Crystal	Symmetry	System	Functional	Remark	Result	observed
Y3VCo8	R3m	-	r²SCAN	-	near-Fermi-level density of states (DOS, window half-width ≈ 0.4 eV) 0.911 states/eV per atom; spin polarization near the Fermi level -35.61 %; maximum spin magnetic moment on a single atom 1.962 μB	-
filled skutterudite LaOs4As12	-	-	r²SCAN	-	near-Fermi-level density of states (DOS, window half-width ≈ 0.4 eV) 0.582 states/eV per atom	-
Mg4ZrTaFe2Rh8	I4/mmm	-	r²SCAN	doubtful: the average over energy may be far from the value at the Fermi level itself, and can even change the other way	near-Fermi-level density of states (DOS, window half-width ≈ 0.4 eV) 0.272 states/eV per atom; spin polarization near the Fermi level -13.59 %	-
MoAs	P6_3/mmc	-	BEEF-vdW	-	near-Fermi-level density of states (DOS, window half-width ≈ 0.4 eV) 0.536 states/eV per atom	-
WRu6Ti5	Cmmm	-	GGA-PBEsol	-	near-Fermi-level density of states (DOS, window half-width ≈ 0.4 eV) 0.759 states/eV per atom; G_VRH 111.6 GPa; Young's modulus E in the Hill approximation 291.3 GPa; Poisson's ratio from the Hill-averaged bulk and shear moduli 0.305; polycrystalline longitudinal sound velocity 6.295 km s⁻¹; transverse elastic wave velocity in the polycrystal 3.336 km s⁻¹	-
Ge3Sc2Se3Te3	R3m	-	rev-vdW-DF2	-	near-Fermi-level density of states (DOS, window half-width ≈ 0.4 eV) 0.248 states/eV per atom	-
UAs2	Pnma	+3.6% biaxial strain in the (100) plane, other dimensions held	r²SCAN	-	near-Fermi-level density of states (DOS, window half-width ≈ 0.4 eV) 0.688 states/eV per atom; spin polarization near the Fermi level 83.56 %; maximum spin magnetic moment on a single atom 2.053 μB	unstrained UAs2 (tetragonal, P4/nmm): ordered moment 1.6 μB (for U, neutron diffraction)
Co21Ga2B6	Fm-3m	at 4 GPa	GGA-PBEsol	-	near-Fermi-level density of states (DOS, window half-width ≈ 0.4 eV) 1.178 states/eV per atom; spin polarization near the Fermi level -38.22 %; maximum spin magnetic moment on a single atom 1.515 μB	-
Sc3SnP2	P6_3/mmc	-	HSE	-	near-Fermi-level density of states (DOS, window half-width ≈ 0.4 eV) 0.216 states/eV per atom; G_VRH 58.55 GPa; Young's modulus E in the Hill approximation 143.8 GPa; C11 155.2 GPa; C12 48.23 GPa; C13 55.58 GPa	-
CoPtIr2Ge2Si6	Pm	-	MS-PBEl	-	near-Fermi-level density of states (DOS, window half-width ≈ 0.4 eV) 0.280 states/eV per atom	-
Mo4ZrSTe9	Cm	-	r2SCAN+rVV10	-	near-Fermi-level density of states (DOS, window half-width ≈ 0.4 eV) 0.322 states/eV per atom	-
NbWCu2Al4	C222	C222 order	HSE12s	-	near-Fermi-level density of states (DOS, window half-width ≈ 0.4 eV) 0.427 states/eV per atom	-